{"formula": "SiF3CH3 adsorbed on Mo(110)", "xc": "detailed balance with unit sticking on r2SCAN+rVV10//rev-vdW-DF2", "remark": "the same calculation in rev-vdW-DF2 missed its lab check on binding energies", "log10 k_des(200 °C) in s⁻¹": 11.0, "log10 k_des(300 °C) in s⁻¹": 11.7, "log10 k_des(400 °C) in s⁻¹": 12.1}
{"formula": "adsorbed CH3NH2 on Ru(10-15)", "xc": "detailed balance with unit sticking on optB88-vdW//rev-vdW-DF2", "remark": "the same calculation in rev-vdW-DF2 missed its lab check on binding energies", "log10 k_des(200 °C) in s⁻¹": 0.6, "log10 k_des(300 °C) in s⁻¹": 3.2, "log10 k_des(400 °C) in s⁻¹": 5.1}